1. CsGeI2Br (space group Pmmm), -1% biaxial strain in the (001) plane: DFT-PBEsol average volume per atom 36.9 A^3/atom
2. ordered Zr<sub>0.5</sub>Ti<sub>0.5</sub>N (space group P4/mmm): DFT (LDA) average volume per atom 10.5 A^3/atom